DFT results

DFT-r2SCAN predicts that tetragonal GaNi<sub>4</sub>Sc<sub>5</sub> (space group P4/mmm, No. 123) has an electrons per atom (filled shells, Ga 4p) of 2.5 and a band centre from the Fermi level (filled shells, Ga 4p) of -2.51 eV. DFT-r2SCAN predicts that orthorhombic Zn<sub>5</sub>Ni<sub>6</sub>Mn (space group Cmmm, No. 65) has an electrons per atom (filled shells, Mn 3d) of 5.7, a band centre from the Fermi level (filled shells, Mn 3d) of -2.89 eV, an electrons per atom (filled shells, Ni 3d) of 9.0, a band centre from the Fermi level (filled shells, Ni 3d) of -1.81 eV, an electrons per atom (filled shells, Zn 3d) of 10 and a band centre from the Fermi level (filled shells, Zn 3d) of -7.39 eV.